First-principles data

Crystal, Space group, System, Theory, Mean distance to the nearest neighbour [Å], Distance between the film's outermost nuclei [Å], Shortest distance between two atoms [Å]
Co2GaGe2, P-3m1, "(0001) surface, 18.9 Å film", r²SCAN, 2.378, 17.41, 2.331